DFT results

Compound; Space group; Case; Theory; Result
VCrRbCl₆; P-31c; biaxial ε∥ = +1%, (0001) plane; MACE-MPA-0 (machine-learned potential); "strain energy per atom 0.871 meV/atom; average of the two in-plane principal stresses (tension taken as positive) 0.457 GPa"
C₃₂H₁₆B₂Co₂O₈; P-1; ε_[100] = +2.4%, uniaxial; rVV10; "strain energy per atom 0.125 meV/atom; longitudinal stress in uniaxial tension (+) or compression (−) 0.205 GPa"
Zn₃Hg₂S₅; R3m; ε_[1-100] = -3%, uniaxial; GGA-PBEsol; "strain energy per atom 4.006 meV/atom; longitudinal stress in uniaxial tension (+) or compression (−) -1.854 GPa"
tetragonal CaTiO3; I4/mcm; +0.75% uniaxial strain along [110]; GGA-PBEsol; "strain energy per atom 0.526 meV/atom; longitudinal stress in uniaxial tension (+) or compression (−) 2.105 GPa"
W₂NbTa; Pmmm; biaxial ε∥ = +3%, (001) plane; SevenNet-0 (machine-learned potential); "strain energy per atom 20.07 meV/atom; average of the two in-plane principal stresses (tension taken as positive) 6.131 GPa"
Co₅Y₂P₂; P4/mmm; biaxial ε∥ = +3%, (001) plane; SevenNet-0 (machine-learned potential); "strain energy per atom -5.196 meV/atom; average of the two in-plane principal stresses (tension taken as positive) -0.623 GPa"
Ta6NbWC4N4; Fmm2; +2% uniaxial strain along [010], other dimensions held; PET-OMat-S (machine-learned potential); "strain energy per atom 7.887 meV/atom; longitudinal stress in uniaxial tension (+) or compression (−) 11.10 GPa"
V2Ru3Ir3; R-3m; +3.6% shear strain between [0001] and [11-20]; MACE-MPA-0 (machine-learned potential); "strain energy per atom 9.342 meV/atom; τ_shear 5.880 GPa"
C12H8O4S4; C2221; +1.2% biaxial strain in the (001) plane; r2SCAN+D3(BJ)-ATM; "strain energy per atom 0.497 meV/atom; average of the two in-plane principal stresses (tension taken as positive) 0.571 GPa"
chalcopyrite CuAlSe2; I-42d; -1% uniaxial strain along [001]; SCAN; "strain energy per atom 0.390 meV/atom; longitudinal stress in uniaxial tension (+) or compression (−) -0.559 GPa"
purple plague (gold dialuminide); Fm-3m; biaxial ε∥ = +1%, (111) plane; EAM (force field); "strain energy per atom -7.202 meV/atom; average of the two in-plane principal stresses (tension taken as positive) -3.830 GPa"
hexagonal-diamond germanium; P6₃/mmc; biaxial ε∥ = +1.5%, (11-20) plane; r2SCAN meta-GGA; "strain energy per atom 5.217 meV/atom; average of the two in-plane principal stresses (tension taken as positive) 2.487 GPa"
In2AlSb3; I4/mmm; +3% uniaxial strain along [110]; MACE-MPA-0 (machine-learned potential); "strain energy per atom 6.973 meV/atom; longitudinal stress in uniaxial tension (+) or compression (−) 2.596 GPa"
Sn₄SiCGe₄; P1; biaxial ε∥ = +0.5%, (001) plane; r2SCAN meta-GGA; "strain energy per atom 0.398 meV/atom; average of the two in-plane principal stresses (tension taken as positive) 0.629 GPa"
Cu₅NiRh₄; P3m1; biaxial ε∥ = -1%, (0001) plane; PET-OMat-S (machine-learned potential); "strain energy per atom 3.183 meV/atom; average of the two in-plane principal stresses (tension taken as positive) -4.066 GPa"
Ir2Sn2SeS; Pc; +2.4% biaxial strain in the (010) plane, other dimensions held; GGA-PBEsol; "strain energy per atom 21.05 meV/atom; average of the two in-plane principal stresses (tension taken as positive) 6.862 GPa"